gas-phase reaction SiH3Cl + HF → SiH3F + HCl by transition-state theory on ωB97M-V//PBE0-D3(BJ) (remark: not checked against measurements; the barrier from the reactants' complex may be much higher) → log10 of the pseudo-first-order rate coefficient (s⁻¹) at 200 °C under 100 Pa of the co-reactant -7.8, log10 of the pseudo-first-order rate coefficient (s⁻¹) at 300 °C under 100 Pa of the co-reactant -5.8, log10 of the pseudo-first-order rate coefficient (s⁻¹) at 400 °C under 100 Pa of the co-reactant -4.4
fluorine outdiffusion at silicon-terminated tetragonal MoSi2(112), absorbed F (up to 2.15 Å deep) to adsorbed, each in its lowest-energy site, 1.2 atoms/nm² by rev-vdW-DF2 (remark: not checked against measurements; a host atom moved far off its site; the saddle leads to a state with a displaced host atom) → overall barrier height excluding zero-point energy 0.96 eV, ZPE correction to the activation energy -0.02 eV, frequency factor at 300 °C 6.7e+12 s⁻¹
amorphous In-Ga-Zn-O (In:Ga:Zn = 2:1:1), In atom (bonded to 5 O at 2.11 to 2.37 Å), quenched, defect-free, sample ID 4 by HSE06 on r2SCAN geometries (remark: such values missed their lab check, which had only other elements; a learned potential made the glass) → ¹¹⁵In NMR quadrupolar coupling parameter C_Q -221 MHz
wurtzite AlN doped with Si (6.25% of cation sites), charge-compensated by cation vacancies (2.08% of cation sites), (0001) growth plane, +3% biaxial strain, disorder represented by a single quasi-random Al44Si3N48 supercell by DFT-PBEsol (remark: not checked against measurements) → c-axis longitudinal acoustic velocity with piezoelectric stiffening 9.96 km/s
NH2/NH-terminated amorphous Si3N4 (4.3 NH2/nm², 4.3 NH/nm²), reaction NH2* + HCOOH → O2CH* + NH3, 1.16 nm² periodic slab, gas held at 10 Pa by transition-state theory on ωB97M-V//r2SCAN+rVV10 (remark: r2SCAN+rVV10 missed its lab check on sticking probabilities; its edge-sharing tetrahedra may be unusually reactive; one patch of a glass that a learned potential made; the slab has a lower form) → log10 of the net rate per site in s⁻¹ at 150 °C, for this reaction in the absence of competing ones -0.2, log10 of the net rate per site in s⁻¹ at 250 °C, for this reaction in the absence of competing ones -0.1, log10 of the net rate per site in s⁻¹ at 350 °C, for this reaction in the absence of competing ones 0.0, log10 of the net rate per site in s⁻¹ at 450 °C, for this reaction in the absence of competing ones 0.0
the gas-phase dissociative electron attachment e⁻ + HfI3 → HfI2⁻ + I by r2SCAN-D4//ωB97X-D3(BJ) (remark: not checked against measurements; includes a large, rough spin-orbit shift) → reaction threshold energy from thermochemistry at 0 K 2.52 eV
interstitial O at the coincidence interface of NiAl(110) with Si-terminated 3C-SiC(111), one solute atom per 1.16 nm², matched at 10:14 surface cells, rotated by 10.9°, SiC strained by 1.4% and -0.6% by DFT-PBEsol (remark: the same calculation in r2SCAN missed its lab check; an idealized interface, with no sites tried inside the SiC) → Rice-Wang change in work of separation per solute atom, solute on the NiAl fracture surface (negative if embrittling) 0.51 eV
gaseous Hf(O)H⁻, anion of: hydridooxohafnium by ωB97M-V//ωB97X-D3(BJ) → spin multiplicity of the ground state 1